First-principles data

Calculations on rhombohedral CrGeTe₃(0001)/hexagonal InN(0001)A, fit 2 with r2SCAN+rVV10 with HSE06 band edges yield a VBO (CrGeTe₃ − InN) of 1.47 eV and a CBO (CrGeTe₃ − InN) of 1.44 eV.
Calculations on 6H SiC(0001)B on Pn-3m Cu2O(111) with r2SCAN+rVV10 with HSE06 band edges yield a VBO (SiC − Cu₂O) of 0.152 eV and a CBO (SiC − Cu₂O) of 1.11 eV.
Calculations on monoclinic V₂Se₉(110)/tetragonal InGaAs₂(001) [zincblende (100)] with r2SCAN+rVV10 with HSE06 band edges yield a VBO (V₂Se₉ − InGaAs₂) of -0.402 eV and a CBO (V₂Se₉ − InGaAs₂) of 0.573 eV.
With r2SCAN+rVV10 with HSE06 band edges, we obtain for pyrochlore-type La₂Zr₂O₇(110)/half-Heusler DyNiSb(110) (remark: 4f levels left out) a VBO (La₂Zr₂O₇ − DyNiSb) of -3.88 eV and a CBO (La₂Zr₂O₇ − DyNiSb) of 1.23 eV.
Calculations on antifluorite Na₂O(111)/monoclinic BiVO₄(110) with r2SCAN+rVV10 with HSE06 band edges yield a VBO (Na₂O − BiVO₄) of 1.11 eV and a CBO (Na₂O − BiVO₄) of 1.56 eV.
With r2SCAN+rVV10 with HSE06 band edges, we obtain for C2/c MgGeO3(110) on P42/nmc ZrO2(001) a VBO (MgGeO₃ − ZrO₂) of 0.778 eV and a CBO (MgGeO₃ − ZrO₂) of -0.329 eV.
With r2SCAN+rVV10 with HSE06 band edges, we obtain for hexagonal WS₂(0001)/tetragonal Sr₃Ti₂O₇(001), fit 2 a VBO (WS₂ − Sr₃Ti₂O₇) of -0.0898 eV and a CBO (WS₂ − Sr₃Ti₂O₇) of -2.04 eV.
With r2SCAN+rVV10 with HSE06 band edges, we obtain for P-6m2 InSe(0001) on F-43m GaAs(111)B a VBO (InSe − GaAs) of -1.33 eV and a CBO (InSe − GaAs) of -1.54 eV.
Calculations on orthorhombic OsAs₂(010)/cubic AlP(100), fit 2 with r2SCAN+rVV10 with HSE06 band edges yield a VBO (OsAs₂ − AlP) of 0.506 eV and a CBO (OsAs₂ − AlP) of -0.506 eV.
Calculations on rhombohedral Ba₃W₂O₉(112̄3)/C-type Lu₂Si₂O₇(010) with r2SCAN+rVV10 with HSE06 band edges yield a VBO (Ba₃W₂O₉ − Lu₂Si₂O₇) of -0.285 eV and a CBO (Ba₃W₂O₉ − Lu₂Si₂O₇) of -2.09 eV.
Calculations on I-42m Zr3GeO8(001) on Fm-3m K2PtCl6(100) with r2SCAN+rVV10 with HSE06 band edges yield a VBO (Zr₃GeO₈ − K₂PtCl₆) of -1.30 eV and a CBO (Zr₃GeO₈ − K₂PtCl₆) of 1.49 eV.
Calculations on tetragonal AgLaOS(001)/tetragonal Cu₂S(101), fit 2 with r2SCAN+rVV10 with HSE06 band edges yield a VBO (AgLaOS − Cu₂S) of -0.0633 eV and a CBO (AgLaOS − Cu₂S) of 1.01 eV.
With r2SCAN+rVV10 with HSE06 band edges, we obtain for orthorhombic InPO₄(011)/tetragonal Sr₄As₂O(001) a VBO (InPO₄ − Sr₄As₂O) of -3.35 eV and a CBO (InPO₄ − Sr₄As₂O) of -0.568 eV.
Calculations on P-31m CdAs2O6(10-10) on Fd-3m Ge(111) with r2SCAN+rVV10 with HSE06 band edges yield a VBO (CdAs₂O₆ − Ge) of -3.66 eV and a CBO (CdAs₂O₆ − Ge) of -0.110 eV.
Calculations on Cm ScAl3N4(010) [wurtzite (11-20)] on P42/mnm SnO2(101) with r2SCAN+rVV10 with HSE06 band edges yield a VBO (ScAl₃N₄ − SnO₂) of 0.323 eV and a CBO (ScAl₃N₄ − SnO₂) of 2.51 eV.
With r2SCAN+rVV10 with HSE06 band edges, we obtain for tetragonal BiOBr(001)/cubic GaAs(110), fit 2 a VBO (BiOBr − GaAs) of -2.75 eV and a CBO (BiOBr − GaAs) of -1.26 eV.
Calculations on hexagonal CdSe(101̄0)/cubic NaBr(100) with r2SCAN+rVV10 with HSE06 band edges yield a VBO (CdSe − NaBr) of 1.45 eV and a CBO (CdSe − NaBr) of -2.43 eV.
Calculations on cubic CaTe(100)/cubic PbS(100) with r2SCAN+rVV10 with HSE06 band edges yield a VBO (CaTe − PbS) of -0.360 eV and a CBO (CaTe − PbS) of 1.22 eV.
Calculations on cubic MgSe(100)/tetragonal SnO₂(100) with r2SCAN+rVV10 with HSE06 band edges yield a VBO (MgSe − SnO₂) of 2.91 eV and a CBO (MgSe − SnO₂) of 2.59 eV.
Calculations on rhombohedral Bi₂Te₃(0001)/corundum-type Mg₄Nb₂O₉(0001) with r2SCAN+rVV10 with HSE06 band edges yield a VBO (Bi₂Te₃ − Mg₄Nb₂O₉) of 0.923 eV and a CBO (Bi₂Te₃ − Mg₄Nb₂O₉) of -4.06 eV.
Calculations on monoclinic ZrS₃(001)/rhombohedral InSe(0001) with r2SCAN+rVV10 with HSE06 band edges yield a VBO (ZrS₃ − InSe) of -0.825 eV and a CBO (ZrS₃ − InSe) of 0.0176 eV.
With r2SCAN+rVV10 with HSE06 band edges, we obtain for P63/mmc InSe(0001) on Cmcm Ta3N5(001) a VBO (InSe − Ta₃N₅) of -0.674 eV and a CBO (InSe − Ta₃N₅) of -1.79 eV.
With r2SCAN+rVV10 with HSE06 band edges, we obtain for P-4m2 Si3Ge(112) [diamond structure (110)] on F-43m ScNiSb(110) a VBO (Si₃Ge − ScNiSb) of -0.000427 eV and a CBO (Si₃Ge − ScNiSb) of 0.464 eV.
With r2SCAN+rVV10 with HSE06 band edges, we obtain for tetragonal ZnSiAs₂(100)/tetragonal CaHI(001) a VBO (ZnSiAs₂ − CaHI) of 1.26 eV and a CBO (ZnSiAs₂ − CaHI) of -0.958 eV.